| Formula | Symmetry | Case | Theory | Theoretical smallest direct gap [eV] |
|---|---|---|---|---|
| ScInGaN3 | P3m1 | (0001)-plane biaxial strain: +1.5% | PW91 | 1.728 |